Formula & Space group & Functional & Plasma energy ħω_p along a [eV] & ω$_{p}$ (E ∥ c) [eV] \\
\hline
hexagonal HfCuSn & P6$_{3}$mc, no. 186 & PBEsol + spin-orbit coupling & 2.1 & 4.1 \\